First-principles data

Chevrel-phase YMo6Se8, Mo_Se^0 defect (next to 4 Mo), supercell of 30 atoms by r²SCAN => mean outward shift of the defect site's first shell of neighbours 0.002 Å, largest shift of a host atom 0.435 Å
copper sulfide (Cu5S4) in I-42m, no. 121, V_Cu^0 defect (site 2 of 3), supercell of 36 atoms by PBEsol => mean outward shift of the defect site's first shell of neighbours 0.102 Å, largest shift of a host atom 0.325 Å
magnesium nickel arsenide (Mg2Ni3As) in R-3m, no. 166, V_Ni^0 defect, supercell of 24 atoms by r²SCAN => mean outward shift of the defect site's first shell of neighbours 0.003 Å, largest shift of a host atom 0.039 Å
Ni-Zn-Al compound NiZn2Al6 in P31m, no. 157, V_Al^0 defect (4-fold site), supercell of 27 atoms by r²SCAN => mean outward shift of the defect site's first shell of neighbours -0.002 Å, largest shift of a host atom 0.365 Å
Sc-Pt-In compound Sc2Pt2In in P4/mbm, no. 127, In_Sc^0 defect, supercell of 30 atoms by r²SCAN => mean outward shift of the defect site's first shell of neighbours 0.018 Å, largest shift of a host atom 0.131 Å
Zr2Cu2GeSiSb2 in P-4m2, no. 115, Cu_Zr^0 defect, supercell of 32 atoms by r²SCAN => mean outward shift of the defect site's first shell of neighbours 0.001 Å, largest shift of a host atom 0.115 Å
K2Sb2SeTe3 in P1, no. 1, Se_Te^0 defect (site 2 of 3), supercell of 32 atoms by r²SCAN => mean outward shift of the defect site's first shell of neighbours -0.111 Å, largest shift of a host atom 0.176 Å
Ti-Cu-Zn compound Ti6CuZn in P4/mmm, no. 123, Cu_Zn^0 defect, supercell of 32 atoms by r²SCAN => mean outward shift of the defect site's first shell of neighbours -0.010 Å, largest shift of a host atom 0.017 Å
Au-Cu compound AuCu5 in Cmmm, no. 65, V_Cu^0 defect (site 1 of 3), supercell of 36 atoms by r²SCAN => mean outward shift of the defect site's first shell of neighbours -0.025 Å, largest shift of a host atom 0.106 Å
Sr-Ca-Mg compound Sr14CaMg in P4/mmm, no. 123, V_Sr^0 defect (site 4 of 5), supercell of 32 atoms by r²SCAN => mean outward shift of the defect site's first shell of neighbours -0.026 Å, largest shift of a host atom 0.108 Å
hafnium cobalt boride (Hf2Co6B) in P4/mmm, no. 123, V_B^0 defect, supercell of 36 atoms by r²SCAN => mean outward shift of the defect site's first shell of neighbours -0.076 Å, largest shift of a host atom 0.086 Å
YRu2GeP in I4mm, neutral Ge vacancy, 25-atom cell by r²SCAN => mean outward shift of the defect site's first shell of neighbours 0.002 Å, largest shift of a host atom 0.059 Å
Ir3Si7 in Im-3m, neutral Si vacancy (next to 4 Ir), 40-atom cell by r²SCAN => mean outward shift of the defect site's first shell of neighbours 0.075 Å, largest shift of a host atom 0.151 Å
cubic CsCdCl3 in Pm-3m, neutral Cd vacancy, 40-atom cell by r²SCAN => mean outward shift of the defect site's first shell of neighbours 0.158 Å, largest shift of a host atom 0.158 Å
scandium gallium aluminum nitride (Sc2GaAlN4) in Pm, no. 6, V_Sc^0 defect (site 1 of 2), supercell of 32 atoms by r²SCAN => mean outward shift of the defect site's first shell of neighbours 0.237 Å, largest shift of a host atom 0.294 Å
2H-WS2 in P63/mmc, no. 194, V_W^0 defect, supercell of 24 atoms by r²SCAN+D3(BJ) => mean outward shift of the defect site's first shell of neighbours 0.017 Å, largest shift of a host atom 0.095 Å